Q: What does DFT (r2SCAN) give for hexagonal PbAgSm (P63mc) (remark: doubtful)?
A: The density of states within about 0.2 eV of the Fermi energy is 2.092 states/eV per atom.

Task: estimate the BEEF-vdW result for rhombohedral Sc2AsTe (R-3m) (uniaxial strain ∥ [11-20]: +3%, transverse dimensions constant).
Answer: density of states within about 0.2 eV of the Fermi energy 0.547 states/eV per atom, avg. Fermi velocity vF 3.958 10⁵ m/s, ΔE vs. the undeformed cell 7.689 meV atom⁻¹ and longitudinal stress in uniaxial tension (+) or compression (−) 3.441 GPa